Simulation summary

crystal; space group; functional; largest local magnetic moment (spin contribution) [μ_B]
2H-vanadium diselenide; P6_3/mmc, No. 194; SCAN; 1.135